Fm-3m Ir(111) on F-43m CdS(111)A by r2SCAN+rVV10 with HSE06 band edges (remark: this method failed a lab check: a barrier's change between two metals on one substrate) => n-type barrier height 1.10 eV, p-type barrier height 1.01 eV
CoSi/Si(111), with H segregated at the interface by r2SCAN with HSE06 band edges (remark: this method failed its lab check) => n-type barrier height 0.55 eV, p-type barrier height 0.57 eV
V5Si3 on diamond(111) by r2SCAN with HSE06 band edges (remark: this method failed its lab check) => n-type barrier height 3.72 eV, p-type barrier height 1.58 eV
ScH₂/AlGaSb₂(001) by r2SCAN with HSE06 band edges (remark: this method failed its lab check) => n-type barrier height 0.31 eV, p-type barrier height 0.54 eV
NbB/H-terminated diamond(110) by r2SCAN with HSE06 band edges (remark: this method failed its lab check) => n-type barrier height 3.78 eV, p-type barrier height 1.51 eV
a-Y₀.₈Si₀.₂O₁.₆ in contact with monolayer MoSe₂ by r2SCAN with hybrid band edges (remark: a learned potential made the glass; this method failed its lab check) => conduction band offset ΔE_c (positive if lower in MoSe₂) 2.972 eV, valence band offset ΔE_v (positive if lower in Y₀.₈Si₀.₂O₁.₆) 1.50 eV
Nb₅N₆(0001) on a Mg₃Sb₂(0001) substrate by r2SCAN+rVV10 with HSE06 band edges (remark: this method failed a lab check: a barrier's change between two metals on one substrate) => n-type barrier height 0.03 eV, p-type barrier height 0.49 eV
CoAl(110)/AlN(112̄0) interface by r2SCAN+rVV10 with HSE06 band edges => n-type barrier height 2.67 eV